{"formula": "Mg5In", "sg": "Cmmm", "case": "neutral Mg-on-In antisite (Mg(In)), 36-atom supercell, In-rich conditions", "xc": "HSE06", "remark": "doubtful: it includes the strain energy of another functional's geometry", "E_form [eV]": 0.6}
{"formula": "LaAu2Ge2", "sg": "I4/mmm", "case": "neutral La vacancy (V(La)), 25-atom simulation cell, with respect to the elemental phases", "xc": "r2SCAN", "E_form [eV]": 4.4}
{"formula": "Cu7BiO12", "sg": "Im-3", "case": "neutral H interstitial, 40-atom cell, from the pure elements", "xc": "MACE-MPA-0 (machine-learned potential)", "E_form [eV]": -1.0}
{"formula": "MoNi7", "sg": "Fm-3m", "case": "neutral Mo-on-Ni antisite (Mo(Ni)) (next to 12 Ni), 32-atom supercell, Ni-rich conditions", "xc": "PBEsol", "E_form [eV]": -0.8}
{"formula": "Ca2Ag4Al5", "sg": "Fmmm", "case": "neutral Ca vacancy (V(Ca)), 33-atom simulation cell, with respect to the elemental phases", "xc": "vdW-DF2", "remark": "doubtful: it includes the strain energy of another functional's geometry", "E_form [eV]": 1.9}
{"formula": "Ta4NbMoC3", "sg": "P3m1", "case": "neutral Ta vacancy (site 1 of 4), 36-atom cell, from the pure elements", "xc": "r2SCAN+rVV10", "remark": "doubtful: it includes the strain energy of another functional's geometry", "E_form [eV]": 5.3}
{"formula": "Y10In3Te3", "sg": "P-62m", "case": "neutral In vacancy, 32-atom cell, from the pure elements", "xc": "r2SCAN", "E_form [eV]": 3.1}
{"formula": "CsRu2As2", "sg": "I4/mmm", "case": "neutral Ru interstitial (Ru(i)), 25-atom simulation cell, with respect to the elemental phases", "xc": "PBEsol", "E_form [eV]": 2.9}
{"formula": "Ta2Nb3VC3", "sg": "P3m1", "case": "neutral vanadium vacancy (Vac(V)), 36-atom simulation cell, with respect to the elemental phases", "xc": "PET-MAD-S 1.6 (machine-learned potential)", "E_form [eV]": 4.6}
{"formula": "Fr2TaSCl5", "sg": "I4mm", "case": "neutral Cl interstitial, 36-atom cell, from the pure elements", "xc": "HSE06", "remark": "doubtful: it includes the strain energy of another functional's geometry", "E_form [eV]": 2.4}
{"formula": "InGa2PAs2", "sg": "P3m1", "case": "neutral Ga interstitial (Ga(i)), 36-atom simulation cell, with respect to the elemental phases", "xc": "LDA", "remark": "doubtful: it includes the strain energy of another functional's geometry", "E_form [eV]": 1.8}
{"formula": "In4Ga4Se7Te", "sg": "P1", "case": "neutral Te-on-In antisite (Te(In)) (site 4 of 4), 32-atom simulation cell, with respect to the elemental phases", "xc": "MS-PBEl", "remark": "doubtful: it includes the strain energy of another functional's geometry", "E_form [eV]": 2.2}
{"formula": "RbMgCl3", "sg": "Pm-3m", "case": "neutral Mg interstitial (Mg(i)), 40-atom simulation cell, with respect to the elemental phases", "xc": "r2SCAN+rVV10", "E_form [eV]": 4.4}
{"formula": "BaLaBi", "sg": "I4/mmm", "case": "neutral La-on-Ba antisite (La(Ba)), 30-atom simulation cell, with respect to the elemental phases", "xc": "r2SCAN", "E_form [eV]": 0.6}
{"formula": "MnCoAl12", "sg": "Amm2", "case": "neutral Mn-on-Al antisite (Mn(Al)) (next to 9 Al and 2 Co), 42-atom simulation cell, with respect to the elemental phases", "xc": "optB86b-vdW", "remark": "doubtful: it includes the strain energy of another functional's geometry", "E_form [eV]": 0.0}
{"formula": "Mg3CdZn2O6", "sg": "C222", "case": "neutral Mg vacancy (V(Mg)) (site 1 of 2), 48-atom simulation cell, with respect to the elemental phases", "xc": "MACE-MPA-0 (machine-learned potential)", "E_form [eV]": 6.3}